{"formula": "tetragonal BeLiP", "sg": "P4/nmm", "xc": "AM05", "computed minimum direct band gap [eV]": 1.492}